{"compound": "reduced-density amorphous InGaZnO₄ (ρ = 4.75 g cm⁻³)", "system": "O atom (neighbours In at 2.00 Å (which has 4 O), In at 2.02 Å (4 O); 1.95 Å from the defect) with the most spin in its sphere at an O vacancy holding one H (charge 0; as H on metal; the missing O was bonded to 3 In; nearest metals In at 2.2 Å, In at 2.3 Å, In at 2.4 Å, Zn at 3.2 Å and In at 3.7 Å)", "method": "HSE06 on r2SCAN geometries", "remark": "not checked against measurements; a learned potential made the glass; it may ionize in a larger cell; this form is never the stable one in HSE06", "isotropic ¹⁷O hyperfine coupling [MHz]": -35.0, "principal ¹⁷O hyperfine value (smallest in size) [MHz]": 1.0, "principal ¹⁷O hyperfine value (middle in size) [MHz]": 2.0, "principal ¹⁷O hyperfine value (largest in size) [MHz]": -107}
{"compound": "amorphous InGaZnO_x (In/Ga/Zn molar ratio 1/1/2)", "system": "O atom (neighbours Ga at 1.87 Å (which has 4 O), Zn at 1.98 Å (4 O), In at 2.12 Å (4 O), Zn at 2.20 Å (5 O); 3.85 Å from the defect) at an O vacancy holding one H (charge 0; as H on metal; the missing O was bonded to 2 In and 2 Zn; nearest metals In at 2.0 Å, Zn at 2.1 Å, In at 2.2 Å, Zn at 2.2 Å and Zn at 3.5 Å)", "method": "r2SCAN", "remark": "not checked against measurements; a learned potential made the glass; this form is never the stable one in HSE06", "isotropic ¹⁷O hyperfine coupling [MHz]": -58.5, "principal ¹⁷O hyperfine value (smallest in size) [MHz]": -48.2, "principal ¹⁷O hyperfine value (middle in size) [MHz]": -48.5, "principal ¹⁷O hyperfine value (largest in size) [MHz]": -79.0}